Computed values

monoclinic WCuO3F2 (No. 11)
functional: r2SCAN shifted to the HSE06 gap
static index of refraction (electronic only): 1.88
high-frequency dielectric constant: 3.54
589 nm refractive index: 1.92
birefringence in the long-wavelength limit: 0.085
Δn(589 nm): 0.095
reciprocal dispersive power: 36

tetragonal Ga3ZnAg4Sr2 (No. 115)
functional: DFT-r2SCAN
plasma energy: 5.15 eV
root-mean-square Fermi velocity: 6.57 ×10⁵ m/s
electrical resistivity times electron MFP: 13.0 ×10⁻¹⁶ Ω m²
min. plasma freq.: 4.38 eV
largest principal plasma frequency: 5.49 eV
ρ × λ (best axis): 11.1 ×10⁻¹⁶ Ω m²

monoclinic Pd2Co2ZrHf2As4 (No. 6)
functional: DFT-r2SCAN
mean net atomic charge of Hf from Bader analysis: 1.71 e
mean net atomic charge of Zr from Bader analysis: 1.62 e
mean net atomic charge of Co from Bader analysis: -0.19 e
mean net atomic charge of Pd from Bader analysis: -0.51 e
mean net atomic charge of As from Bader analysis: -0.91 e

monoclinic Ni7Zr2 (No. 12)
functional: DFT-r2SCAN
remark: metallic, and in good metals electrons carry most of the heat
Wiedemann–Franz electronic thermal conductivity at 300 K: 30 W/(m·K)
bulk-to-shear modulus ratio: 2.44
P-wave velocity VP: 5.93 km/s
speed of sound (transverse waves): 3.05 km/s
average elastic wave velocity vm: 3.42 km/s
T_Debye: 437 K
lower limit of lattice thermal conductivity: 1.2 W/(m·K)